GGA-PBEsol predicts that ordered Ga0.5Al0.5P [R3m] has a crystal density of 3.245 g cm⁻³, an avg. NN distance rNN of 2.361 angstrom, an a-axis length of 3.858 angstrom, a lattice parameter c of 18.90 angstrom and an average distance from the P site to its 4 nearest neighbors of 2.362 angstrom.

GGA-PBEsol predicts that TiTaSi2 [R-3m] has a crystal density of 7.283 g cm⁻³, an avg. NN distance rNN of 2.522 angstrom, an a-axis length of 3.567 angstrom, a lattice parameter c of 17.69 angstrom and an average distance from the Si site to its 6 nearest neighbors of 2.533 angstrom.